## F-substituted Si(100)-(2×1):OH,H (2.5 F/nm² replacing OH, originally one OH and one H per dimer with every OH on the same side of the row), recoil ejection of F from the surface, F atom 0.60 Å below the topmost atom, with 1 F-Si bond to the surface, recoil along the outward surface normal, 1.18 nm² cell, 0 K
HSE06 on r²SCAN geometries results
remark: the same calculation in r2SCAN missed its lab check on differences between elements' cohesive energies
frozen-atom removal energy (to take neutral F far away with every atom frozen): 5.68 eV